* TiSSe (P-3m1): PBEsol (remark: doubtful: it includes the strain energy of another functional's geometry) total energy with respect to the P-6m2 configuration with 0% unlike-atom pairs 0.540 meV per atom
* trigonal MoSeTe (P-3m1): LDA (remark: doubtful: it includes the strain energy of another functional's geometry) total energy with respect to the P-6m2 configuration with 0% unlike-atom pairs -0.640 meV per atom